At the transition-state theory on HSE06-D3(BJ)//r2SCAN+rVV10 level, the reaction [C2H3O2]* + CoCp(CO)2 → [C2H3O2]Co(C5H5)(CO)* + CO (CoCp(CO)2 = dicarbonyl(cyclopentadienyl)cobalt) at a full inhibitor layer of acetic acid (bound by AcOH + OH* → C2H3O2* + H2O; 3.4 per nm²) on amorphous SiO$_{2}$ with 4.1 OH/nm² (supercell area 1.45 nm², p$_{gas}$ = 10 Pa) (remark: not checked against measurements; an unconfirmed saddle; its electronic state is in doubt; one patch of a glass that a learned potential made; the slab has a lower form; with estimated vibrations) shows an activation energy of the reaction from the adsorbed state, from the local Arrhenius slope at 250 °C of 1.73 eV, a log10[k(250 °C)/s⁻¹] for the adsorbed precursor state reacting of -3.9, a base-10 logarithm of the reverse rate coefficient in s⁻¹ at 250 °C of 12.3 and a log10 of the reaction probability at 250 °C of -15.8. According to transition-state theory on rev-vdW-DF2//r2SCAN+rVV10, the reaction O-H* + Hf(NMe2)4 → O-Hf(NMe2)3* + HNMe2 (Hf(NMe2)4 = tetrakis(dimethylamido)hafnium) at a full inhibitor layer of dichlorodimethylsilane (bound by SiMe2Cl2 + H* → SiC2H6Cl* + HCl; 3.3 per nm²), less one molecule per cell, on amorphous HfO2 with 6.7 OH per nm² (1.19 nm² cell, gas at 10 Pa) (remark: not checked against measurements; one patch of a glass that a learned potential made; the top may be a constrained point on the way into the layer; with estimated vibrations) has an activation energy of the reaction from the adsorbed state, from the local Arrhenius slope at 250 °C of 0.49 eV, a log10[k(250 °C)/s⁻¹] for the adsorbed precursor state reacting of 4.0, a base-10 logarithm of the reverse rate coefficient in s⁻¹ at 250 °C of 7.5 and a log10 of the reaction probability at 250 °C of -10.4. At the transition-state theory on r2SCAN+rVV10 level, the reaction WF6 → WF5* + F* at a full inhibitor layer of acetic acid (bound by AcOH → C2H3O2* + ½ H2; 7.4 per nm²) on W (110), bare (supercell area 1.48 nm², p$_{gas}$ = 10 Pa) (remark: not checked against measurements; from a constrained structure, not a true saddle; the adsorbed precursor is ionized, so this holds only at about one per cell; the inhibitors move aside, over an unknown barrier; the top may be a constrained point on the way into the layer; with estimated vibrations) shows an activation energy of the reaction from the adsorbed state, from the local Arrhenius slope at 400 °C of 2.77 eV, a base-10 logarithm of the Arrhenius A factor for reaction from the adsorbed precursor state in s⁻¹ at 400 °C of 11.4, a log10[k(400 °C)/s⁻¹] for the adsorbed precursor state reacting of -9.4 and a log10 of the gross forward rate per site in s⁻¹ at 400 °C, not corrected for the reverse reaction of -14.5. At the transition-state theory on HSE06-D3(BJ)//r2SCAN+rVV10 level, the reaction Ru(EtCp)* + H2 → RuH* + EtCpH on amorphous WO3 with 4.1 OH per nm² (a model of tungsten's native oxide), carrying the product of O-H* + Ru(EtCp)(dmpd) → O-Ru(EtCp)* + Hdmpd (supercell area 1.46 nm², p$_{gas}$ = 10 Pa) (remark: not checked against measurements; a lower path may exist; one patch of a glass that a learned potential made; the precursor's own reaction is doubtful; with estimated vibrations) shows an activation energy of the reaction from the adsorbed state, from the local Arrhenius slope at 250 °C of 1.27 eV, a log10[k(250 °C)/s⁻¹] for the adsorbed precursor state reacting of 0.9, a base-10 logarithm of the reverse rate coefficient in s⁻¹ at 250 °C of 7.2 and a log10 of the gross forward rate per site in s⁻¹ at 250 °C, not corrected for the reverse reaction of -5.6. According to transition-state theory on r2SCAN+rVV10, the reaction Ru(tmm)(CO)3 → Ru(tmm)(CO)3* (between the inhibitors; Ru(tmm)(CO)3 = tricarbonyl(trimethylenemethane)ruthenium) at a full inhibitor layer of (dimethylamino)dimethyl(octyl)silane (bound by SiMe2(nOct)(NMe2) → SiC12H28N* + ½ H2; 1.9 per nm²) on Ru (0001), bare (supercell area 1.57 nm², p$_{gas}$ = 10 Pa) (remark: not checked against measurements; from a constrained structure, not a true saddle; the top may be a constrained point on the way into the layer; with estimated vibrations) has an activation energy of the reaction from the adsorbed state, from the local Arrhenius slope at 250 °C of 0.61 eV, a base-10 logarithm of the Arrhenius A factor for reaction from the adsorbed precursor state in s⁻¹ at 250 °C of 12.1, a log10[k(250 °C)/s⁻¹] for the adsorbed precursor state reacting of 6.2, a base-10 logarithm of the reverse rate coefficient in s⁻¹ at 250 °C of -13.0 and a log10 of the reaction probability at 250 °C of -2.8. According to transition-state theory on r2SCAN+rVV10, the reaction Ru(EtCp)2 → C14H17Ru* + H* (by C-H scission; Ru(EtCp)2 = bis(ethylcyclopentadienyl)ruthenium) at a full inhibitor layer of butanoic acid (bound by nPrCOOH → C4H7O2* + ½ H2; 6.1 per nm²), less one molecule per cell, on Cu (111), bare (supercell area 1.48 nm², p$_{gas}$ = 10 Pa) (remark: not checked against measurements; an unconfirmed saddle; the inhibitors move aside, over an unknown barrier; with estimated vibrations) has an activation energy of the reaction from the adsorbed state, from the local Arrhenius slope at 250 °C of 1.96 eV, a base-10 logarithm of the Arrhenius A factor for reaction from the adsorbed precursor state in s⁻¹ at 250 °C of 13.9, a log10[k(250 °C)/s⁻¹] for the adsorbed precursor state reacting of -5.0, a base-10 logarithm of the reverse rate coefficient in s⁻¹ at 250 °C of 10.8 and a log10 of the reaction probability at 250 °C of -18.2. According to transition-state theory on optB88-vdW//r2SCAN+rVV10, the reaction [C4H9S]* + NiCp2 → C5H5* + [C4H9S]Ni(C5H5) (NiCp2 = bis(cyclopentadienyl)nickel) at a full inhibitor layer of butanethiol (bound by BuSH → C4H9S* + ½ H2; 5.6 per nm²), less one molecule per cell, on clean (100)-oriented TiN surface (supercell area 1.78 nm², p$_{gas}$ = 10 Pa) (remark: not checked against measurements; from a constrained structure, not a true saddle; the reference layer relaxed to a lower form; with estimated vibrations) has an activation energy of the reaction from the adsorbed state, from the local Arrhenius slope at 250 °C of 4.22 eV, a log10[k(250 °C)/s⁻¹] for the adsorbed precursor state reacting of -27.7 and a log10 of the reaction probability at 250 °C of -39.2. At the transition-state theory on optB88-vdW//r2SCAN+rVV10 level, the reaction [C4H10O3Si]H* + MoCl5 → [C4H10O3Si]MoCl4* + HCl at a full inhibitor layer of butyltrihydroxysilane (bound by Si(nBu)(OH)3 + NH2* → SiC4H11O3* + NH3; 3.4 per nm²) on non-crystalline Si$_{3}$N$_{4}$ with 4.3 surface NH$_{2}$ and 4.3 surface NH per square nanometer (supercell area 1.16 nm², p$_{gas}$ = 10 Pa) (remark: not checked against measurements; from a constrained structure, not a true saddle; its edge-sharing tetrahedra may be unusually reactive; its electronic state is in doubt; one patch of a glass that a learned potential made; the slab has a lower form; with estimated vibrations) shows an activation energy of the reaction from the adsorbed state, from the local Arrhenius slope at 400 °C of 0.88 eV and a log10[k(400 °C)/s⁻¹] for the adsorbed precursor state reacting of 4.1. According to transition-state theory on optB88-vdW//r2SCAN+rVV10, the reaction Ru(EtCp)2 → C14H17Ru* + H* (by C-H scission; Ru(EtCp)2 = bis(ethylcyclopentadienyl)ruthenium) at a full inhibitor layer of aniline (bound by aniline → C6H6N* + ½ H2; 3.0 per nm²) on Rh (111), bare (supercell area 0.99 nm², p$_{gas}$ = 10 Pa) (remark: not checked against measurements; crowded by its periodic images; its electronic state is in doubt; r2SCAN+rVV10's magnetism here may be an artefact; with estimated vibrations) has an activation energy of the reaction from the adsorbed state, from the local Arrhenius slope at 250 °C of 1.70 eV and a log10[k(250 °C)/s⁻¹] for the adsorbed precursor state reacting of -3.4. According to transition-state theory on ωB97M-V//r2SCAN+rVV10, the reaction Ru(C5H5)* + H2 → RuH(C5H5)* + H* (with that H on an atom that held the fragment) on amorphous Al2O3 with 7.2 OH per nm², carrying the product of O-H* + RuCp2 → O-Ru(C5H5)* + CpH (1.11 nm² cell, gas at 10 Pa) (remark: not checked against measurements; a bond of the adsorbed molecule is much longer than in the gas; one patch of a glass that a learned potential made; the slab has a lower form) has an activation energy of the reaction from the adsorbed state, from the local Arrhenius slope at 250 °C of 1.06 eV, a log10[k(250 °C)/s⁻¹] for the adsorbed precursor state reacting of 3.0 and a log10 of the gross forward rate per site in s⁻¹ at 250 °C, not corrected for the reverse reaction of -6.5. At the transition-state theory on rev-vdW-DF2//r2SCAN+rVV10 level, the reaction O-H* + MoO2Cl2 → O-MoO2Cl* + HCl at a full inhibitor layer of butylphosphonic acid (bound by BuPO3H2 → PC4H10O3* + H*; 2.8 per nm²), less one molecule per cell, on wurtzite CoO(0001) with 5.7 bridging OH per nm² (a model of cobalt's native oxide) (1.40 nm² cell, gas at 10 Pa) (remark: not checked against measurements; this method nearly closes the oxide's gap; with estimated vibrations) shows an activation energy of the reaction from the adsorbed state, from the local Arrhenius slope at 400 °C of 0.68 eV, a log10[k(400 °C)/s⁻¹] for the adsorbed precursor state reacting of 7.3, a base-10 logarithm of the reverse rate coefficient in s⁻¹ at 400 °C of 11.5 and a log10 of the reaction probability at 400 °C of 0.0. According to transition-state theory on r2SCAN+rVV10, the reaction MoH2(C5H5)* + H2 → MoH3* + CpH on Si(100)-(2×1), with one H on each dimer atom, carrying the product of Si-H* + MoCp2H2 → Si-MoH2(C5H5)* + CpH (supercell area 1.18 nm², p$_{gas}$ = 10 Pa) (remark: not checked against measurements; a barrierless path may exist; a higher saddle may lie on the way; the precursor's own reaction is doubtful; the saddle covers only part of the step) has an activation energy of the reaction from the adsorbed state, from the local Arrhenius slope at 250 °C of 1.42 eV, a base-10 logarithm of the Arrhenius A factor for reaction from the adsorbed precursor state in s⁻¹ at 250 °C of 8.4, a log10[k(250 °C)/s⁻¹] for the adsorbed precursor state reacting of -5.2, a base-10 logarithm of the reverse rate coefficient in s⁻¹ at 250 °C of 2.2 and a log10 of the gross forward rate per site in s⁻¹ at 250 °C, not corrected for the reverse reaction of -11.8.